First-principles data

With PBEsol, we obtain for AlHfNi6 (P-6m2, #187) a ρ(300 K) of 27.1 μΩ cm. Calculations on Al3CuIrRu (P2/m, #10) with r2SCAN yield a ρ(300 K) of 10.4 μΩ cm. Calculations on Ga5HfSc2 (I4mm, #107) with PBEsol yield a ρ(300 K) of 44.1 μΩ cm. Calculations on TiWPtAl3 (Amm2) with PBEsol yield a ρ(300 K) of 32.1 μΩ cm. With r2SCAN, we obtain for PSiTa (P4/nmm, #129) a ρ(300 K) of 43.1 μΩ cm. Calculations on W2PtIr (Amm2) with PBEsol yield a ρ(300 K) of 51.2 μΩ cm. With r2SCAN, we obtain for AuCa2Pt (Amm2, #38) a ρ(300 K) of 8.2 μΩ cm. Calculations on IrRuSi2Y (I-4m2, #119) with r2SCAN yield a ρ(300 K) of 10.9 μΩ cm. With PBEsol, we obtain for B8ScV3 (P6/mmm, #191) a ρ(300 K) of 11.6 μΩ cm. Calculations on Al3Cu2Ta3 (P3m1, #156) with PBEsol yield a ρ(300 K) of 83.0 μΩ cm. With r2SCAN, we obtain for LaNRh2Si2 (I4/mmm, #139) a ρ(300 K) of 28.8 μΩ cm. Calculations on Mg2LaInSi (I4mm) with PBEsol yield a ρ(300 K) of 45.7 μΩ cm.